* Ti3CS (space group Cmcm): DFT (r2SCAN) G 109 GPa, E-modulus 270 GPa, Poisson coefficient 0.24, mass per unit volume 4.83 g/cc, K 172 GPa, universal anisotropy index (5G_V/G_R + K_V/K_R − 6) 0.33
* Ti5Mo (space group P-1): DFT (r2SCAN) G 52.8 GPa, E-modulus 139 GPa, Poisson coefficient 0.32, mass per unit volume 5.52 g/cc, K 127 GPa, universal anisotropy index (5G_V/G_R + K_V/K_R − 6) 0.27